[r²SCAN + Kubo-Greenwood on PBEsol geometries] nickel monoaluminide (space group Pm-3m), Al randomly substituted for Ni, 11.8 per 100 lattice sites, or 24% of the Ni sites, atoms at rest, averaged over directions (remark: not checked against measurements; a cell changed shape, which a film might not allow): residual (zero-temperature) resistivity = 43.9 μΩ-cm, concentration-normalised residual resistivity of the defects = 3.7 μΩ cm per % of sites
[LDA + Kubo-Greenwood on PBEsol geometries] MoSi2 (space group I4/mmm), randomly placed Si atoms on Mo sites, 5.8 per 100 lattice sites, or 17% of the Mo sites, atoms at rest, averaged over directions (remark: not checked against measurements; the true value may be far higher, owing to localization; the host has few or slow carriers, so it may be off severalfold): residual (zero-temperature) resistivity = 316 μΩ-cm, concentration-normalised residual resistivity of the defects = 54 μΩ cm per % of sites
[r²SCAN + Kubo-Greenwood on PBEsol geometries] Al3V (space group I4/mmm), randomly placed V atoms on Al sites, D022 structure, 6.2 per 100 lattice sites, or 8% of the Al sites, begun with parallel moments, atoms at rest, averaged over directions, two spin channels in parallel (remark: not checked against measurements; spin mixing could raise it; unreliable and perhaps mostly an artifact, as the method gives even the perfect crystal a sizable resistivity; the host has few or slow carriers, so it may be off severalfold; some moments ended antiparallel, which may not be the lowest order; this functional tends to overestimate metals' moments): residual (zero-temperature) resistivity = 406 μΩ-cm, concentration-normalised residual resistivity of the defects = 65 μΩ cm per % of sites
[r²SCAN + Kubo-Greenwood on PBEsol geometries] scandium trialuminide (space group Pm-3m), randomly located oxygen interstitial defects (O_i), 12.0 per 100 lattice sites, atoms at rest, averaged over directions (remark: not checked against measurements): residual (zero-temperature) resistivity = 156 μΩ-cm, concentration-normalised residual resistivity of the defects = 13 μΩ cm per % of sites